Simulation summary

formula; symmetry; system; functional; remark; result
monoclinic hafnium oxide; -; W_Hf-Si_Hf, total magnetic moment 1 μB for q = +3 and 0 μB for q = +2; DD-r2SCAN; "the same atoms are lower as another defect; such values missed their lab check"; vertical emission energy if radiative (electron capture at charge +3) 4.41 eV
wurtzite AlN; P63mc; W on Al's site, charge -1, spin 2, about Cs symmetry, nucleus: W with 4 N at 2.03 to 2.17 Å, part of the defect and with the most spin; HSE06; "transition-metal guests' couplings missed their lab check; sensitive to the k-mesh; much of the isotropic part may be the PAW potential's error; the PAW potential made test molecules' isotropic parts too large; the orbital term is left out, and may be large; the isotropic part lacks core polarization; in a test radical the isotropic part was over 25% off the all-electron value"; isotropic ¹⁸³W hyperfine coupling a -18.3 MHz
surface dissociation step SiH2* + * → SiH* + H* on Si/Ti-terminated Ti5Si3(0001); -; -; rev-vdW-DF2; "not checked against measurements; the program warned about an electronic state"; reaction energy (each species adsorbed separately) -0.86 eV
Sn_Ni substitutional defect at the (011) twin boundary of MnP-type NiSi; -; with 1.51 solute atoms per square nanometre; LAK + Landauer transport; "the same calculation in r2SCAN missed its lab check on pure metals' clean boundaries; may not be converged"; "specific resistance added to the clean boundary's 0 fΩ m²; specific resistance 1.89 fΩ m²; mean electron reflection probability 51.4 %; Landauer conductance per area 0.2719 ×10¹⁵ S/m²"
clean Si0.25Ge0.75(001)-2×1; -; "band of the bend of SiH bonded to two Ge and Si (the lower in wavenumber of 2 such; one mode per cell) at the reacting site after the step BH3(g) → BH2* + H* (at the two atoms of one dimer (bare Si and bare Si)), 2.5 nm² supercell"; r2SCAN+rVV10; "not checked against measurements; the product may have lower forms"; infrared intensity (per cell, field normal to the surface) 0.1 km/mol
rutile tin dioxide; -; N_O, spin state with total moment 1 μB for defect charge +4 and 2 μB for defect charge +3, metastable form of the defect at charge +3; HISS; "it has rearranged away from the named sites; the same atoms are lower as another defect; one charge is never the lowest (negative U); from an extrapolated curve; such values missed their lab check"; "relaxation energy (charge +3, from the geometry of charge +4) 0.88 eV; Huang Rhys factor (charge +3, from the geometry of charge +4) 29"
IrAl; No. 221; Cd_Ir; r²SCAN; -; "Bader charge of Cd -0.36 e; magnetic moment of Cd 0 μB; relaxation volume 6.6 Å³; shortest Cd-Al distance 2.65 Å; shortest Cd-Ir distance 3.00 Å"
gaseous LaCp2H; -; name: bis(cyclopentadienyl)hydridolanthanum; ωB97M-V//ωB97X-D3(BJ); -; "H 1s share of the orbital emptied by vertical ionization 58 %; La 5d share of the orbital emptied by vertical ionization 15 %; C 2p share of the orbital emptied by vertical ionization 14 %; La 6s share of the orbital emptied by vertical ionization 8 %; root-mean-square radius of the orbital emptied by vertical ionization 1.8 Å"